Calculated properties

Compound; Space group; System; Functional; E_vac − E_VBM [eV]
HfC; P63/mmc; (0001) surface, 7.0 Å film; GGA-PBE; 4.0